Calculated properties

With ωB97M-V//r²SCAN+rVV10, we obtain for the etch step (*O)3Si(OH) + HCl(g) + H2O(g) → (*O)3SiCl + H2O(g) + H2O(g) (HCl replacing OH, with H2O as the proton's relay) on amorphous SiO2 with an OH coverage of 4.1 nm⁻² (one Si at the site coordinated before the step to O at 1.59, 1.61, 1.64 and 1.65 Å, 1.45 nm² simulation cell) (remark: not checked against measurements; a proton is already shared or passed in the adsorbed state; one patch of a glass that a learned potential made; one site of one small amorphous model; the surface is metastable, as it has a lower form) a co-adsorption energy of both molecules before reaction (negative if bound) of -1.01 eV.

Calculations on the etch step (*N)2(*NH)Si(OH) + H2O(g) + H2O(g) → (*N)2Si(OH)2···*NH2 + H2O(g) (H2O adding across the Si-N back bond (to *NH), with a second H2O as the proton's relay) on NH2/NH-terminated a-Si3N4 (4.3 NH2 nm⁻², 4.3 NH nm⁻²) (Si site, starting neighbours O 1.64 Å, N 1.71 Å, N 1.79 Å, N 1.86 Å, 1.16 nm² surface cell) with RPBE//r²SCAN+rVV10 (remark: not checked against measurements; one patch of a glass that a learned potential made; one site of one small amorphous model; the surface is metastable, as it has a lower form) yield a co-adsorption energy of both molecules before reaction (negative if bound) of -0.54 eV.